{"compound": "Cu₄WS₅", "space_group": "F-43m", "method": "r²SCANh", "cell volume per atom [Å^3/atom]": 23.9}